Formula; Case; Functional; Length of the newly formed Ir–H bond in the first product [angstrom]; First-product Mayer bond order for the newly created Ir–H bond; Hirshfeld atomic charge of iridium in product 1 [e]; new Si–N bond length in the second product [angstrom]; MBO(Si–N) for the new bond in the second product; q_Hirshfeld(Si) at the reaction site in the second product [e]
gas-phase ligand exchange Ir(Me-amd)(CO)2 + Si2H6 → IrH(CO)2 + CH3NC(CH3)N(CH3)SiH2SiH3; Me-amd: N,N'-dimethylacetamidinate; ωB97X-D3(BJ); 1.54; 0.97; -0.01; 1.77; 1.12; 0.25